GGA-PBE gives ordered GaP$_{0.5}$As$_{0.5}$ in P2$_{1}$3, No. 198 a formation enthalpy of -0.2 eV per atom.

PBE+D3 predicts that 4H-SiC in P63mc (started as P63mc) has a formation enthalpy of -0.3 eV per atom. As measured, it has a formation enthalpy of -66.6 kJ/mol (4H).

vdW-DF-C09 predicts that HfZr$_{2}$NbO$_{8}$ in P$\bar{4}$m2, No. 115 (remark: doubtful: it includes the strain energy of another functional's geometry) has a formation enthalpy of -3.5 eV per atom.

GGA-PBE gives MnFeC$_{2}$O$_{6}$ in R$\bar{3}$, No. 148 a formation enthalpy of -1.3 eV per atom.